B3LYP-D4/C-PCM run on INT2 for cleavage of the Si-Ge bond of the SiGe model cluster Si(GeH3)(OH)F-GeH3 by F⁻ in aqueous solution, 3 further explicit waters, etchant at 1 mol/L, associative path; at this point: with the bond broken and a new group on the center finished: distance between the central Si and the leaving Ge = 4.441 Å
B3LYP-D4/C-PCM run on first-formed intermediate in the aqueous reaction of HF with the SiGe model cluster SiF3-Ge(GeH3)3 that cleaves the silicon–germanium bond, 3 further explicit waters, etchant at 1 mol/L, associative path; at this point: adduct finished: distance between the central Si and the leaving Ge = 2.391 Å
B3LYP-D4/C-PCM run on second transition state in the aqueous cleavage of the Si-Ge bond of SiH(GeH3)(OH)-GeH3 (a cluster model of SiGe) by F⁻ with NH4⁺, 3 further explicit waters, etchant at 1 mol/L, its parts already together, associative path; at this point: Si-Ge breaks finished: distance between the central Si and the leaving Ge = 3.501 Å, imaginary-mode frequency νi (magnitude) = 67 cm^-1
B3LYP-D4/C-PCM run on the first transition state in the aqueous oxidation of the Si-Ge bond of SiH(OH)2-GeH3 (a cluster model of SiGe) by H2O2 with HF, 3 further explicit waters, etchant at 1 mol/L, its parts already together, multistep oxidation; at this point: Si-O forms and H transfer finished: distance between the central Si and the leaving Ge = 2.388 Å, imaginary-mode frequency νi (magnitude) = 135 cm^-1, Si-O distance (forming bond) = 2.068 Å, angle θ between the incipient bond and the bond to the leaving group (LG) = 90 deg
B3LYP-D4/C-PCM run on SiH2(GeH3)-GeH3 cluster model of SiGe at the first transition state of silicon–germanium bond scission by HF2⁻ in water, no further explicit waters, etchant at 1 mol/L, associative path; at this point: Si-F forms finished: distance between the central Si and the leaving Ge = 2.594 Å, imaginary-mode frequency νi (magnitude) = 151 cm^-1, Si-F distance (forming bond) = 1.772 Å, angle θ between the incipient bond and the bond to the leaving group (LG) = 178 deg
B3LYP-D4/C-PCM run on second activated complex formed when an aqueous OH⁻ ion cleaves the silicon–germanium bond of the SiGe model compound Si(OH)2F-GeH3, 3 further explicit waters, etchant at 1 mol/L, associative path; at this point: Si-Ge breaks finished: distance between the central Si and the leaving Ge = 2.963 Å, imaginary-mode frequency νi (magnitude) = 108 cm^-1
B3LYP-D4/C-PCM run on second transition state in the aqueous oxidation of the Si-Ge bond of SiH(GeH3)(OH)-GeH3 (a cluster model of SiGe) by H2O2 with HCl, 3 further explicit waters, etchant at 1 mol/L, its parts already together, multistep oxidation; at this point: Ge-O forms, Si-Ge breaks, O-O breaks and H transfer finished: distance between the central Si and the leaving Ge = 2.515 Å, imaginary-mode frequency νi (magnitude) = 448 cm^-1